formula  case  functional  net Bader charge on the adsorbate [e]  work function change on adsorption [eV]  highest harmonic wavenumber of the adsorbate [cm-1]
CH3OH adsorbed on the (0001) face of ruthenium with an existing adlayer of 2.5 acac/nm²  1.59 nm² cell, acac: acetylacetonate  rev-vdW-DF2  0.05  -0.11  3131